r²SCAN run on (101̄0)-oriented As2 Ga3 P1 surface [P6₃mc, No. 186], 10.2 Å slab finished: computed Eg = 1.27 eV